DFT results

Q: What does r2SCAN+U give for tetragonal Ba3Mn2O7 (space group I4/mmm)?
A: The heat of formation is -2.5 eV per atom.

Task: estimate the r²SCAN result for beta-Zr2N2S.
Answer: heat of formation -2.0 eV per atom

Task: estimate the r²SCAN result for cubic MnNiRhSn (space group F-43m).
Answer: heat of formation -0.4 eV per atom

Q: What does r2SCAN+U+rVV10 give for Tutton salt Rb2Zn(SO4)2·6H2O?
A: The heat of formation is -1.4 eV per atom.

Task: estimate the r2SCAN+U result for 2H-BaNiO3 (space group P63/mmc).
Answer: heat of formation -1.9 eV per atom

Q: What does r2SCAN+rVV10 give for Cs5AsS4F2 (space group Amm2)?
A: The heat of formation is -1.6 eV per atom.

Q: What does r²SCAN give for NaBeAsO4 (space group R3)?
A: The heat of formation is -2.0 eV per atom.

Q: What does r2SCAN+rVV10 give for scheelite HfGeO4?
A: The heat of formation is -2.9 eV per atom.